Cs3RbCd2Pb2 in Pm by HSE06 -> average distance d_avg from Cs to the 15 nearest atoms 4.373 Å, average distance d_avg from Rb to the 15 nearest atoms 4.376 Å